reaction Ir(MeCp)(cod)* + O* → Ir(MeCp)* + cyclo[CH(O)CH2CH2CHCHCH2CH2CH]* on Ir(211), cod: 1,5-cyclooctadiene
functional: r²SCAN+rVV10//rev-vdW-DF2
remark: this method puts whole depositions too far uphill
reaction energy with each species adsorbed separately: -0.55 eV